{"formula": "Cu2ZrIn", "sg": "Fm-3m", "case": "temperature: 1550, phases: melt", "xc": "r2SCAN", "AIMD melt density at 1550 K [g cm⁻³]": 7.30, "atomic diffusivity D_avg (melt, 1550 K, AIMD) [10⁻⁵ cm²/s]": 1.5, "electronic density of states at the Fermi level of the liquid at 1550 K from ab initio molecular dynamics [per eV and atom]": 0.63}